Calculated properties

SrCu2O3 (Cmmm), fluorine incorporated on the oxygen sublattice (3-fold site), with 5.56% fluorine
functional: SG4
density of states within about 0.4 eV of the Fermi level: 0.320 states/eV per atom

V2Se3 (P21/m)
functional: DFT-PBEsol
lowest optical phonon at the zone centre (negative if imaginary): 99.95 cm⁻¹

Ca3MgCuSe5 (Imm2)
functional: PET-MAD-S 1.6 (machine-learned potential)
energy of formation: -1.58 eV/atom

Mg2Cu3P (P63/mmc), (10-10) surface plane, 4.3 Å thick
functional: DFT-r2SCAN
work function: 3.80 eV

V3PO7 (R3m), (11-20) surface plane, 8.0 Å thick
functional: HISS
theoretical band gap: 3.74 eV

PtNi2CuAl2 (P4mm)
functional: DFT-r2SCAN
energy of formation: -0.47 eV/atom

FeNi5 (P4/mmm), (110) surface plane, 3.5 Å thick
functional: DFT (LDA)
remark: doubtful: it includes the strain energy of another functional's geometry
surface energy: 3.14 J/m2

ordered BeSe0.5Te0.5 (I-42d), (110) surface plane, 5.7 Å thick
functional: DFT-HSE06
surface energy: 0.49 J/m2

CrNi14Ga (P4/mmm), neutral Ni vacancy (site 1 of 5), 32-atom cell, from the pure elements
functional: PET-OMat-S (machine-learned potential)
defect formation energy: 1.36 eV

LaHCl2 (R3m), neutral vacancy on the lanthanum sublattice, 28 atoms/cell
functional: HSE06+D3(BJ)
theoretical gap between filled and empty levels: 2.723 eV
net spin moment of the cell: 1 μB

V2W (Fd-3m), Mn substituting for V, 1 in 16
functional: DFT-HSE06
density of states within about 0.4 eV of the Fermi level: 0.486 states/eV per atom

Fe4Pt3Pd2 (C2/m), (001) surface plane, 23.0 Å thick
functional: vdW-DF-C09
density of states within about 0.2 eV of the Fermi level: 0.850 states/eV per atom
spin polarisation near the Fermi level: -65.01 %
largest spin moment on one atom: 3.214 μB

La7YCo3 (P3), neutral vacancy on the cobalt sublattice, 33 atoms per supercell, pure elements as reference
functional: DFT (LDA)
remark: doubtful: it includes the strain energy of another functional's geometry
defect formation energy: 0.10 eV

YTi2Co3 (P4/mmm), (110) surface plane, 10.5 Å thick
functional: DFT-HSE06
theoretical band gap: 0.00 eV

GdPd2Si (Pnma), (100) surface plane, 3.7 Å thick
functional: DFT-HSE06
theoretical band gap: 0.00 eV

ordered Hf0.5Ti0.5NbO4 (Pm)
functional: SOGGA
density of states within about 0.4 eV of the Fermi level: 0.236 states/eV per atom